Calculations on the gas-phase EI fragmentation WOBr2 + e⁻ → [WOBr]⁺ + Br + 2e⁻ with r²SCAN-D4//ωB97X-D3(BJ) (remark: not checked against measurements; a ground state's spin is unsure) yield a 0 K thermochemical threshold energy of 12.47 eV.
With ωB97M-V//ωB97X-D3(BJ), we obtain for the gas-phase dissociative electron attachment e⁻ + TaF4(NHtBu) → TaF3(NHtBu)⁻ + F (remark: not checked against measurements) a 0 K thermochemical threshold energy of 4.74 eV.
With r²SCAN-D4//ωB97X-D3(BJ), we obtain for the gas-phase ion-pair formation e⁻ + Ga(C5Me5)Me2 → Ga(C5Me5)Me⁺ + CH3⁻ + e⁻ (remark: not checked against measurements) a 0 K thermochemical threshold energy of 7.87 eV.
Calculations on the gas-phase dissociative electron attachment e⁻ + AsH2(tBu) → AsH(tBu)⁻ + H with r²SCAN-D4//ωB97X-D3(BJ) (remark: not checked against measurements) yield a 0 K thermochemical threshold energy of 2.00 eV.